Q: What does r²SCAN give for the (011) Ga9Pt2Y3 surface (Immm, #71) (outermost layer half a layer of Ga, subsurface Ga and Y)?
A: The tensile surface stress averaged over directions is 1.2 N/m.

Task: estimate the HSE result for the (100) Cs4B9S9 surface (P-1, #2) (outermost layer Cs3S, subsurface S, from the bulk band edges).
Answer: electron affinity 0.93 eV

Task: estimate the r2SCAN+rVV10 with HSE06 band edges result for interstitial calcium in CaSr2P2 (Ibam, #72) (remark: further charges may be stable).
Answer: unpaired electrons (charge +2) 0.00, unpaired electrons (charge +1) 1 and unpaired electrons (charge 0) 2

Q: What does r2SCAN+rVV10 give for the (100) InAsS surface (P21/m, #11) (outermost layer S, subsurface In)?
A: The surface energy is 0.45 J/m².

Q: What does r2SCAN+rVV10 with HSE06 band edges give for a vacant cadmium site in CdHoCsTe3 (Cmcm, #63)?
A: The zero phonon line (electron capture at charge -1) is 1.43 eV, the relaxation energy (electron capture at charge -1) is 0.56 eV, the mean phonon energy (electron capture at charge -1) is 10 meV, the lower bound on the Huang Rhys factor (electron capture at charge -1) is 53.4, the classical barrier to nonradiative capture (electron capture at charge -1) is 0.34 eV and the emission peak if radiative (electron capture at charge -1) is 0.87 eV.

Task: estimate the r²SCAN result for the (010) ZnCu2SiSeS3 surface (Cm, #8) (outermost layer CuS, subsurface ZnSiSeS).
Answer: tensile surface stress averaged over directions 0.3 N/m

Task: estimate the RPA+ on HSE06's orbitals result for the fluorine–vacancy pair moving on the oxygen sublattice in zircon-type hafnium silicate (3+ charge state) (remark: The guest and the vacancy have formal charges of one sign, so they may repel, and be kept together only by the definition; The r2SCAN search in 324 sites also met a path whose top is at only about 1.7 eV; this method missed its lab check).
Answer: migration barrier (in all three dimensions) 2.40 eV

Q: What does HSE give for the (001) Cu2AgPS4 surface (I-42m, #121) (outermost layer half a layer of Cu, subsurface 2 S, from the bulk band edges)?
A: The electron affinity is 3.08 eV.